- InAl3N3Sb in Pm: hybrid DFT (HSE06) density of states within about 0.2 eV of the Fermi energy 0.119 states/eV per atom
- zirconium(IV) fluoride in Fddd, constrained to the PtF$_{4}$ lattice: DFT (PBEsol) lowest q = 0 optical phonon frequency ν$_{opt}$ (minus sign if imaginary) 93.13 cm-1, mean high-frequency relative permittivity 2.749, n$_{∞}$ (orientational average) 1.658 [lab value: unstrained ZrF4 (phase not stated): refractive index 1.59 (monoclinic)]
- ZnPd5Al4 in P4/mmm: hybrid DFT (HSE06) calculated E$_{gap}$ 0.0 eV
- GeO$_{4}$Si in Cmmm: r2SCAN+rVV10 mean atomic volume 9 Å³/atom
- CdMgO$_{2}$ in R3m, P = 2 GPa: DFT (r2SCAN) (remark: without LO-TO splitting) maximum zone-center phonon frequency (no LO-TO splitting) 583 cm-1
- GeIr$_{2}$Ni$_{2}$Si in P4mm: MACE-MPA-0 (machine-learned potential) elastic stiffness constant C$_{44}$ 32.57 GPa, VRH Poisson's ratio 0.395, polycrystalline P-wave velocity 4.716 km s⁻¹, v$_{t}$ (polycrystal) 1.965 km s⁻¹, elastic-constant Debye temperature T$_{D}$ 282.8 K
- Ag$_{2}$AsBa$_{2}$P in P-6m2: B3LYP calculated minimum direct band gap 0.958 eV
- AlIrNbTi in F-43m: DFT-LDA (remark: not the ground state; doubtful; without LO-TO splitting) maximum zone-center phonon frequency (no LO-TO splitting) 312 cm-1
- CCrNZr in R3m: PBEsol+DMFT (remark: not the ground state) largest long-lived d-shell local moment in the paramagnetic state 2.601 Bohr magnetons, max. instantaneous d moment 2.957 Bohr magnetons
- Cu$_{5}$Sn in C2: DFT (PBEsol) mean bond length between the Cu site and its 12 nearest neighbours 2.635 Å
- K$_{2}$LiNaSSe in Pmm2, (100)-plane biaxial strain: +1%: r2SCAN+D3(BJ) ε(0) 9
- Ba$_{2}$LaNbO$_{6}$ in I4/m, +0.8% uniaxial deformation along [100]: DFT (r2SCAN) lowest q = 0 optical phonon frequency ν$_{opt}$ (minus sign if imaginary) -56.41 cm-1
- Ir$_{3}$Si in P4/mmm: hybrid DFT (HSE06) elastic stiffness constant C$_{13}$ 275.2 GPa, elastic stiffness constant C$_{33}$ 491.2 GPa, elastic stiffness constant C$_{44}$ 98.93 GPa, VRH Poisson's ratio 0.342, polycrystalline P-wave velocity 5.103 km s⁻¹, v$_{t}$ (polycrystal) 2.500 km s⁻¹
- C$_{2}$N$_{4}$Nb$_{3}$V$_{3}$ in P3m1: hybrid DFT (HSE06) formation energy per atom -0.9 eV/atom
- TiMo2 in P4/nmm: DFT (PBEsol) elastic stiffness constant C$_{33}$ 306.8 GPa, elastic stiffness constant C$_{44}$ 77.32 GPa, orientationally averaged unscreened plasma frequency 5.218 eV, intraband plasma energy for polarisation parallel to the basal plane 5.704 eV, Drude ħω_p (c-axis component) 4.075 eV, (ρλ)_avg over directions 7.760 10⁻¹⁶ Ω m²
- Ca$_{2}$STe$_{3}$Th in Amm2: hybrid DFT (HSE06) calculated E$_{gap}$ 1.9 eV
- BiGaSe$_{4}$ in Cmmm: DFT (PBEsol) lowest q = 0 optical phonon frequency ν$_{opt}$ (minus sign if imaginary) -73.54 cm-1
- Al$_{2}$BiNaO$_{6}$ in R3: HISS calculated E$_{gap}$ 2.9 eV
- NScZr$_{2}$ in Cmmm: hybrid DFT (HSE06) mean atomic volume 18 Å³/atom
- CdCuOS in P4/nmm, +0.75% biaxial strain in the (100) plane: DFT (r2SCAN) lowest q = 0 optical phonon frequency ν$_{opt}$ (minus sign if imaginary) 24.40 cm-1
- H$_{3}$LiS$_{2}$ in C2/m: HSE06+D3 average S nearest-neighbor distance 1.354 Å
- wurtzite GaN in P63mc, +3% biaxial strain in the (11-20) plane: DFT (r2SCAN) energy relative to the unstrained structure 25.36 meV/atom, mean biaxial stress (tension positive) 11.58 GPa
- montroydite (mercury oxide) in Pnma: evGW0@r2SCAN calculated minimum direct band gap 3.246 eV
- N$_{4}$Nb$_{2}$RuTi in Pmm2: mBEEF formation energy per atom -0.9 eV/atom
- Au$_{2}$CuMg$_{3}$ in Cmmm: DFT (PBEsol) density of states within about 0.2 eV of the Fermi energy 0.280 states/eV per atom
- As$_{4}$Ba$_{3}$Cu$_{2}$Mg$_{2}$ in P-3m1: DFT (r2SCAN) calculated E$_{gap}$ 0.4 eV
- AlAs$_{5}$In$_{4}$ in Imm2: revPBE0 calculated E$_{gap}$ 1.3 eV
- Cl$_{6}$CsMoNa in P312, (0001)-plane biaxial strain: -2.4%: DFT-LDA density of states within about 0.2 eV of the Fermi energy 0.805 states/eV per atom, spin polarisation in the vicinity of the Fermi level 100 %, largest local spin magnetic moment μ$_{spin}$ 1.821 Bohr magnetons
- TiWVC3 in P3m1: DFT (r2SCAN) ρ 9.007 g cm⁻³, mean nearest-neighbour distance 2.130 Å, lattice parameter a 3.022 Å, unit-cell edge length c 7.426 Å, mean bond length between the V site and its 6 nearest neighbours 2.106 Å
- Cu$_{2}$Te$_{3}$Zr in C2/m: DFT-LDA calculated E$_{gap}$ 0.0 eV
- AsLa$_{4}$PSb$_{2}$ in P2/m: PET-OMat-S (machine-learned potential) VRH shear modulus G 31.65 GPa, E$_{VRH}$ 80.45 GPa, VRH Poisson's ratio 0.271, polycrystalline P-wave velocity 4.123 km s⁻¹, v$_{t}$ (polycrystal) 2.311 km s⁻¹, elastic-constant Debye temperature T$_{D}$ 242.0 K
- Ag$_{3}$Al in I4/mmm: rev-vdW-DF2 density of states within about 0.2 eV of the Fermi energy 0.310 states/eV per atom, Fermi velocity averaged over the Fermi surface 11.42 10⁵ m/s